- orthorhombic Pt3W in Pmmm: PET-OMAD-S (machine-learned potential) atomic volume 15.0 Å³/atom
- monoclinic Al3GaN3As in Pm, ε_[100] = -0.8%, uniaxial: r2SCAN meta-GGA maximum distance from N to its first-shell neighbors 2.166 angstrom, strain averaged over the two transverse directions 0.182 %